Calculated properties

r2SCAN+rVV10 + harmonic transition-state theory on rescaled r2SCAN geometries and vibrations predicts that O migration by the interstitial mechanism in TiSi2 (Fddd) (with a the shortest axis and c the longest, in the fastest direction, along [100], under 1 bar each of H2O and H2, as if the solution stayed dilute and no compound formed) (remark: not checked against measurements; reaching this path from the most stable site may cost more) has a log10 of the permeability in atoms/(m s) (100 °C) of -2.6, a log10 of the permeability in atoms/(m s) (400 °C) of 7.6 and a log10 of the permeability in atoms/(m s) (800 °C) of 12.5.

r2SCAN + harmonic transition-state theory gives Cl migration by the interstitial mechanism in RuAl (Pm-3m) (under 1 bar each of HCl and H2, as if the solution stayed dilute and no compound formed) (remark: not checked against measurements; the small cell strains the saddle, raising its energy) a log10 of the permeability in atoms/(m s) (100 °C) of -77.9, a log10 of the permeability in atoms/(m s) (400 °C) of -35.5 and a log10 of the permeability in atoms/(m s) (800 °C) of -15.7.